Calculated properties

Task: estimate the r2SCAN+rVV10 result for the reaction O-H* + MoOF4 → O-MoOF3* + HF at a full inhibitor layer of acetic acid (bound by AcOH + OH* → C2H3O2* + H2O; 5.4 per nm²), less one molecule per cell, on amorphous Al$_2$O$_3$ surface bearing 7.2 OH groups per nm² (surface cell area 1.11 nm²) (remark: one patch of a glass that a learned potential made; the reference layer relaxed to a lower form; the slab has a lower form).
Answer: H–F distance of the forming or breaking bond in the activated complex 1.10 Å, Mo–O distance of the forming or breaking bond in the activated complex 2.08 Å, O–H distance of the forming or breaking bond in the activated complex 1.27 Å and Mo–F distance of the forming or breaking bond in the activated complex 2.22 Å